anatase TiO2, (001) film at -2% biaxial strain, space group I41/amd, the ideal anatase cell's axes a ≤ b
functional: r2SCAN+rVV10
remark: this method missed its lab check; r2SCAN+rVV10 missed a lab check of how strain shifts anatase's soft mode
soft-mode wavenumber along a: 268 1/cm
soft-mode frequency (E ∥ b): 268 1/cm
soft-mode frequency (E ∥ c): 333 1/cm
fraction of the a-axis ionic permittivity due to the soft mode: 0.64
soft-mode fraction of the ionic dielectric constant along b: 0.64
soft-mode share of the c-axis lattice permittivity: 1